Computed values

Crystal, Space group, Case, Theory, Result
Ta₂Nb₂MoP₅, "P-6m2, No. 187", P-6m2 order with 7% unlike pairs, r²SCAN, volume per atom 15.6 Å^3/atom
Hf₅Al₂N₃, "R-3m, No. 166", -, r²SCAN, a-axis length 3.175 Å; unit cell dimension c 50.85 Å; density 11.09 g/cm3; average nearest-neighbor distance 2.380 Å
BaSr₃O₈, "Pmm2, No. 25", -, GGA-PBEsol, median optical transition energy 9.351 eV
Sr₄RhAg₃, "R-3m, No. 166", -, HISS, computed E_gap 0.00 eV